Simulation summary

Within HSE, an adatom of Zr on free-standing monolayer 2H-WS2 (remark: the same atoms are lower as another defect; such sites, shapes and spins missed their lab check) is found to have a vertical height of Zr above the outermost atomic layer of the monolayer, charge state +1 of 1.72 Å, a Bader charge of Zr for the defect in charge state +1 of 1.21 e, a net spin magnetic moment (q = 0) of 4 μB, a nearest-neighbor Zr–S distance in charge state 0 of 2.45 Å, a vertical height of Zr above the outermost atomic layer of the monolayer, charge state 0 of 1.64 Å and a Bader charge of Zr for the defect in charge state 0 of 1.13 e.